Simulation summary

MACE-MPA-0 (machine-learned potential) gives AgInOS (P3m1, No. 156) (remark: doubtful: it relaxed to a cell whose proportions differ from the given one's by over 8%) a lowest optical phonon at the zone centre (negative if imaginary) of 15.78 cm⁻¹. rigid-ion Morse (force field) gives CaZrO3 (P3m1, No. 156) a lowest optical phonon at the zone centre (negative if imaginary) of 174.7 cm⁻¹.